Simulation summary

* gaseous Cl2, name: chlorine: ωB97X-D3(BJ) Cl-Cl internuclear distance 1.982 Å